Computed values

compound & case & functional & remark & E$_{rel}$ (q = -2, from the q = -1 geometry) [eV] \\
\hline
baddeleyite-type HfO$_{2}$ & v$_{\mathrm{Hf}}$–H$_{\mathrm{i}}$, spin-polarized, total moment 0 μB at charge state -1 and 1 μB at charge state -2, not the lowest-energy structure but a metastable one at charge state -2 & DFT-HSE06 & one charge is never the lowest (negative U); such values missed their lab check & 3.98 \\